rSCAN predicts that a neutral Os vacancy in orthorhombic OsB2 (Pmmn) (24-atom cell) has a density of states within about 0.4 eV of the Fermi level of 0.220 states/eV per atom. DFT (PBE) gives a neutral Ta vacancy (site 1 of 2) in HfTa4C5 (Immm) (30-atom cell) a density of states within about 0.4 eV of the Fermi level of 0.256 states/eV per atom.